DFT results

| formula | space group | case | method | remark | result | measured |
|---|---|---|---|---|---|---|
| amorphous oxide with a metal composition of In:Ga:Zn = 3:2:1 | - | O atom (bonded to 1 In, 1 Ga and 1 Zn; 2.70 Å from the defect) at an O vacancy holding one H (charge +1; as H on metal; the missing O was bonded to 1 In, 2 Ga and 1 Zn; nearest metals Ga at 1.8 Å, In at 2.0 Å, Ga at 2.6 Å, Zn at 3.1 Å and Ga at 3.2 Å) | r2SCAN | not checked against measurements; a learned potential made the glass; without the cell's charged background, about 0.2 eV higher per unit of positive charge; with the core hole its sign may differ | O 1s binding energy shift in the initial-state approximation, relative to the O mean in the pristine film -0.38 eV; O 1s binding energy shift in the initial-state approximation, relative to the same atom without the defect -0.01 eV | - |
| Ge–N hydrolysis step in wet etching of surface-oxidized germanium nitride by pure water (GeF3-NH2 cluster) | - | associative mechanism, in pure water, 3 extra water molecules treated explicitly | ωB97M-V/C-PCM//B3LYP-D4 | this method missed its lab check; no saddle was found, so a constrained structure stands in for it | Gibbs free energy of the first transition state (Ge-O bond formation) relative to the separated reactants at 25 °C 28.4 kJ mol⁻¹ | - |
| bare aluminum (111) substrate | - | band of the antisymmetric N-C stretch of CH3 bonded to N (mixed with the rock of CH3 bonded to N; the higher in wavenumber of 2 such; 4 modes per cell) at the reacting site after the step Hf(NMe2)4 → Hf(NMe2)3* + NMe2*, simulation cell of 1.1 nm² | r2SCAN+rVV10 | the product may have lower forms | average bond length for the stretching mode 1.452 angstrom; Cartesian interatomic force constant along the bond 19.7 eV/Å²; contrib. of named motion to band 71 % | - |
| amorphous oxide with a metal composition of In:Ga:Zn = 1:1:2 | - | In atom (bonded to 5 O at 2.07 to 2.20 Å), sample 8, generated by quenching, no defect introduced | HSE06 on r2SCAN geometries | such values missed their lab check, which had only other elements; a learned potential made the glass | ¹¹⁵In NMR quadrupolar coupling parameter C_Q 244 MHz | - |
| anatase TiO2 | - | N(O), μ_tot(q = 0) = 1 μB, μ_tot(q = -1) = 0 μB | r2SCAN | one charge is never the lowest (negative U); this method missed its lab check | (0/-1) thermodynamic transition level above the valence band edge 0.99 eV; (0/-1) thermodynamic transition level below the conduction band edge 1.53 eV | TiO2 (phase not stated): defect level above the valence band = 750 meV (for N, acceptor, N 2p states) |
| cubic NbN | Fm-3m | one-dimensional strain normal to (100), laterally clamped | r2SCAN | in r2SCAN the structure is unstable, or nearly so, even before it's strained | interatomic distance of the most elongated Nb-N neighbor pair at 0% strain in tension 2.206 angstrom; interatomic distance of the most elongated Nb-N neighbor pair at 1.2% strain in tension 2.232 angstrom; interatomic distance of the most elongated Nb-N neighbor pair at 3% strain in tension 2.272 angstrom; interatomic distance of the most elongated Nb-N neighbor pair at 6% strain in tension 2.338 angstrom; interatomic distance of the most elongated Nb-N neighbor pair at 9% strain in tension 2.404 angstrom; interatomic distance of the most elongated Nb-N neighbor pair at 12% strain in tension 2.470 angstrom | - |
| bixbyite La2O3 | - | Nb(La), substitutional on Wyckoff site 24d with 6 oxygen atoms around it at a mean 2.45 Å, each species in equilibrium with its pure element | r2SCAN with HSE06 band edges | not checked against measurements | formation energy for EF in the middle of the band gap 1.07 eV; defect charge state q (EF at midgap) 2 e | - |
| β-Si3N4 | - | nearest-neighbor Hf(Si)–V(N) pair, most favourable atomic arrangement for each defect charge | HSE06 | not checked against measurements | (+1/0) thermodynamic transition level above the valence band edge 2.15 eV; rate of change with pressure of ET − EV for the (+1/0) level 9 meV/GPa; pressure derivative of the (+1/0) level depth below the conduction-band minimum 5 meV/GPa | - |